Q: What does DFT (r2SCAN) give for an O atom (bonded to 2 In and 1 Ga; 2.67 Å from the defect) at an O vacancy holding one H (charge +1; as H on metal; the missing O was bonded to 1 In, 2 Ga and 1 Zn; nearest metals Ga at 1.8 Å, Zn at 2.1 Å, In at 2.3 Å, Ga at 2.3 Å and Ga at 3.4 Å) in amorphous InGaZnO4 (remark: not checked against measurements; a learned potential made the glass; without the cell's charged background, about 0.2 eV higher per unit of positive charge; with the core hole its sign may differ)?
A: The initial-state O 1s binding-energy shift (relative to its element's mean in the defect-free film) is -0.22 eV and the initial-state O 1s binding-energy shift (relative to the same atom without the defect) is -0.07 eV.

Q: What does transition-state theory on HSE06-D3(BJ)//r2SCAN+rVV10 give for the reaction O-H* + Si3H8 → O-SiH(SiH3)2* + H2 on a-Al2O3 slab with 7.2 surface OH per nm² (lateral cell area 1.11 nm², under 10 Pa of gas) (remark: r2SCAN+rVV10 missed its lab check on sticking probabilities; a higher saddle may lie on the way; includes a surface proton's move; one patch of a glass that a learned potential made; other bonds change too; the slab has a lower form)?
A: The log10 of the net rate per site in s⁻¹, ignoring competing reactions (150 °C) is -1.1, the log10 of the net rate per site in s⁻¹, ignoring competing reactions (250 °C) is -1.2, the log10 of the net rate per site in s⁻¹, ignoring competing reactions (350 °C) is -1.3 and the log10 of the net rate per site in s⁻¹, ignoring competing reactions (450 °C) is -1.3.

Q: What does harmonic transition-state theory on optB88-vdW//rev-vdW-DF2 give for *NH3 + *F → *NH2 + *HF on Rh(111) (remark: the same calculation in rev-vdW-DF2 missed its lab check on barriers; a lower minimum lies just before the saddle)?
A: The log10 of the forward rate constant in s⁻¹ (200 °C, per site at unit coverages) is 5.6, the log10 of the forward rate constant in s⁻¹ (300 °C, per site at unit coverages) is 6.7 and the log10 of the forward rate constant in s⁻¹ (400 °C, per site at unit coverages) is 7.5.

Q: What does PBE0-D3(BJ)//ωB97X-D3(BJ) give for the gas-phase ion-pair formation e⁻ + Ru(chd)(CO)3 → Ru(chd)(CO)2⁻ + CO⁺ + e⁻ (chd: 1,3-cyclohexadiene) (remark: not checked against measurements)?
A: The thermochemical threshold energy at 0 K is 14.56 eV.